Calculated properties

At the LAK level, cubic Sn3AlN (Pm-3m) shows a calculated band gap of 0.00 eV. According to PBE, Si2N2O (Cmc21) has a longest distance from N to its first shell of neighbours of 1.742 Å. According to MACE-MPA-0 (machine-learned potential), Mn5CdTe (P4/mmm) has a bulk modulus of 64 GPa. According to PBE, tetragonal Ba2AlTaO6 (P4/mmm) has a calculated band gap of 0.99 eV.